Task: estimate the r2SCAN+rVV10 result for tetragonal Ti$_{5}$As$_{2}$ (#123).
Answer: cell volume per atom 16.7 Å³ per atom